AlN (0001) face with adsorbed fluorine (F/top-layer Al atomic ratio = 0.75), surface F atom (bonded to Al; accepting an H bond from N; 0.1 Å below the adsorbate-free surface's top heavy atom; F-Al 1.68 Å) beside intact adsorbed NH3, at a coverage of 1.00/nm²; r2SCAN+rVV10 (remark: the slab has an unscreened polarization field; a bond of the surface opens); hydrogen-bond length from H to its acceptor (accepted from N): 2.11 Å